Calculated properties

amorphous SiO2 surface at a coverage of 4.1 OH per nm², C atom (in a molecule with no bond to the surface; bonded to 3 C) of intact adsorbed benzaldehyde, coverage 0.69 per nm² by r2SCAN on r2SCAN+rVV10 geometries (remark: one small patch, and a learned potential made the glass; the surface is metastable, as it has a lower form; at best metastable, as a reacted form is lower) → Bader charge of C (ground state) 0.06 e, Bader charge of C (with the core hole, counting its charge) -1.27 e, adsorbate's gain of Bader electrons with the core hole (which overstates the charge transfer) 0.08